Simulation summary

r²SCAN predicts that ErTiSi (P4/nmm) has an interband ε2 (3 eV) of 13 and an interband ε2 (5 eV) of 6.4.
r²SCAN predicts that SmOs₄B₄ (P4₂/n) has a plasma frequency of 2.05 eV, a rms Fermi velocity of 1.62 ×10⁵ m/s, a resistivity times mean free path of 20.7 ×10⁻¹⁶ Ω m², a lowest plasma frequency of 2.00 eV, a highest plasma frequency of 2.08 eV and a resistivity times mean free path along best axis of 20.7 ×10⁻¹⁶ Ω m².
r2SCAN+rVV10 predicts that C16H10AuN6NaS6 (P21/c) has an elastic constant (C11) of 40.8 GPa, an elastic constant (C12) of 12.5 GPa, an elastic constant (C13) of 9.9 GPa, an elastic constant (C22) of 18.2 GPa, an elastic constant (C23) of 11.3 GPa and an elastic constant (C33) of 16.3 GPa.
r2SCAN+rVV10 predicts that Eu₃In₂P₄ (Pnnm) has a states at the Fermi level of 0.14 per eV per atom.
r²SCAN predicts that Zr₃Pt₁₂Ga (P4/mmm) has a mean Bader basin volume (Zr) of 11.4 Å³, a mean Bader basin volume (Pt) of 17.5 Å³ and a mean Bader basin volume (Ga) of 10.8 Å³.
r2SCAN+U gives NiCr₃(PO₄)₄ (Pm) an energy above hull of 46 meV/atom and a density of 3.82 g/cm³.
r²SCAN gives YPd2Zn3 (P6/mmm) an electrons per atom (filled shells, Y 4d) of 2.2, a band centre from the Fermi level (filled shells, Y 4d) of -2.36 eV, an electrons per atom (filled shells, Pd 4d) of 9.5, a band centre from the Fermi level (filled shells, Pd 4d) of -3.33 eV, an electrons per atom (filled shells, Zn 3d) of 10 and a band centre from the Fermi level (filled shells, Zn 3d) of -7.46 eV.
r²SCAN gives Pd₃AuSb₆Te₂ (R3̄) a computed band gap with spin-orbit coupling of 0.00 eV.
r2SCAN+U gives La₄NiCo₃O₁₂ (P1̄) an effective density of valence states at 300 K of 1.5e+19 per cm³, a distance to the next valence band of its spin of 0.09 eV and a distance to the valence top of the other spin of 0.42 eV.
r2SCAN+rVV10 shifted to the HSE06 gap predicts that Cd₂AsBr (I4̄2d) has a refractive index at 589 nm (across c) of 2.73 and a refractive index at 589 nm (along c) of 2.93.
r²SCAN predicts that Cs2Ca2Si3O9 (Pc) has a formation energy of -3.00 eV/atom.
r²SCAN gives LaTiAs₂ (R3̄m) a mean Bader charge (La) of 1.53 e, a mean Bader charge (Ti) of 1.51 e and a mean Bader charge (As) of -1.52 e.
r²SCAN gives Pd5Pt2 (C2/m) a resistivity times mean free path along worst axis of 7.48 ×10⁻¹⁶ Ω m² and a spin polarisation of current of 1 %.
r2SCAN+rVV10 predicts that KNa4GeAs3 (Pnma) has a quadrupole coupling size (Ge) of 64.7 MHz and a highest NQR line (Ge) of 10.8 MHz.
r²SCAN gives Ti6Ge5 (Ibam) a permittivity at 633 nm (ε1) of 4.2 and a permittivity at 633 nm (ε2) of 22.
r²SCAN predicts that ε-AuSn₂ has an elastic constant (C11) of 129 GPa, an elastic constant (C12) of 56.6 GPa, an elastic constant (C13) of 45.4 GPa, an elastic constant (C22) of 129 GPa, an elastic constant (C23) of 42.9 GPa and an elastic constant (C33) of 76.8 GPa.